Computed values

Crystal	Symmetry	Case	Method	Remark	Result
Cs2KIrBr6	Fm-3m	-	PBEsol	-	Poisson's ratio (Hill) 0.307; v_L (polycrystal) 2.447 km s⁻¹; transverse acoustic velocity v_T in polycrystalline form 1.291 km s⁻¹; Debye temperature from elastic constants 132.7 K
Au2AgSn	I-4m2	-	LDA	doubtful: it includes the strain energy of another functional's geometry	ΔH_f -0.1 eV/atom
MgZnS2	I-42d	+3% uniaxial strain along [110]	HSE06	-	lattice parameter along the a axis 5.641 angstrom; c-axis lattice parameter 10.82 angstrom; theoretical density 2.969 g/cm^3; average nearest-neighbor distance ⟨d_NN⟩ 2.381 angstrom; distance from sulfur to the closest atom in its first coordination shell 2.359 angstrom; maximum first-shell bond length around sulfur 2.463 angstrom
Ni5Al3	Cmmm	+3% biaxial strain in the (010) plane	LDA	-	electronic DOS in a window of about ±0.2 eV centered on the Fermi energy 0.442 states/eV per atom; E(ε) − E(0) 14.66 meV per atom; average in-plane normal stress (+ tensile, − compressive) 6.539 GPa
CaCuAl6	P4/mmm	-	MACE-MPA-0 (machine-learned potential)	-	single-crystal elastic constant C44 39.39 GPa; Poisson's ratio (Hill) 0.272; v_L (polycrystal) 6.415 km s⁻¹; transverse acoustic velocity v_T in polycrystalline form 3.591 km s⁻¹; Debye temperature from elastic constants 446.4 K
Cu2ZnSnS2Se2	Fmm2	-	rev-vdW-DF2	doubtful: it includes the strain energy of another functional's geometry	ΔH_f -0.5 eV/atom
InTaO4	C2/m	-	r2SCAN	-	lowest Γ-point phonon frequency excluding acoustic modes (imaginary reported as negative) 69.00 cm^-1; one-third of the trace of the high-frequency dielectric tensor 3.921; directionally averaged long-wavelength refractive index 1.980
RhGa	Pm-3m	on the lattice of CoGa	LDA	without LO-TO splitting	ω_max(Γ) 296 cm^-1
Rb2YScS4	P2/m	-	MACE-MPA-0 (machine-learned potential)	-	arithmetic mean of the Voigt and Reuss shear moduli 26.68 GPa; modulus of elasticity (Hill average) 66.12 GPa; Poisson's ratio (Hill) 0.239; v_L (polycrystal) 4.769 km s⁻¹; transverse acoustic velocity v_T in polycrystalline form 2.792 km s⁻¹; Debye temperature from elastic constants 310.1 K
RhCu	Pm-3m	-	MS-PBEl	-	electronic DOS in a window of about ±0.2 eV centered on the Fermi energy 1.013 states/eV per atom; mean Fermi velocity ⟨v_F⟩ 3.817 10⁵ m/s; spin polarisation in the vicinity of the Fermi level -36.65 %; largest local spin magnetic moment μ_spin 0.846 μ_B
MgCdZn2O4	Amm2	-	r2SCAN	-	m_e* 0.23 mₑ
BaSrZnAsSb	Pm	-	LDA	-	energy relative to the composition-weighted average of Ba2ZnAsSb and Sr2ZnAsSb in their P21/m forms 3.676 meV per atom
SrCuSn	P63/mmc	-	BEEF-vdW	-	ΔH_f -0.4 eV/atom
TiSnTe	P4/nmm	-	r2SCAN	-	electronic DOS in a window of about ±0.2 eV centered on the Fermi energy 0.374 states/eV per atom; Drude plasma energy ħω_p averaged over directions 1.732 eV; Drude ħω_p (ab-plane component) 2.083 eV; c-axis unscreened plasma energy 0.563 eV; direction-averaged ρλ 54.62 10⁻¹⁶ Ω m²; ρλ perpendicular to the c-axis 38.27 10⁻¹⁶ Ω m²
ZrWV4	F-43m	-	MACE-MPA-0 (machine-learned potential)	-	ΔH_f 0.0 eV/atom
Ca4PbO5	I4/m	-	SevenNet-l3i5 (machine-learned potential)	-	lowest Γ-point phonon frequency excluding acoustic modes (imaginary reported as negative) -129.1 cm^-1